We ran PBEsol ΔSCF on r2SCAN+rVV10 geometries on a surface Cu atom (bonded to 7 Cu, and to C and Co of the adsorbate; 0.1 Å above the adsorbate-free surface's top heavy atom; one of 3 alike) beside the adsorbed product of the step CoCp(CO)2 → Co(C5H5)(CO)* + CO* on bare (110)-oriented copper surface (areal coverage of 0.93 per square nanometer) (remark: its lab check passed, but had no case like this; the product may have lower forms) and found that its Cu 2p3/2 binding energy (referenced to the Fermi level, calibrated to one measured line) is 932.66 eV and its copper 2p3/2 core-electron binding energy shift (ΔCEBE) from the same level in the substrate is -0.15 eV.